Simulation summary

We ran PBEsol on a neutral K vacancy in K2Pb2O3 (I213) (28-atom cell, from the pure elements) and found that its defect formation energy is 3.1 eV.
When monoclinic SnSi2 (P2/m) is calculated with PBE0, the theoretical widest gap near the Fermi level is 1.117 eV and the theoretical gap between filled and empty levels is 1.117 eV.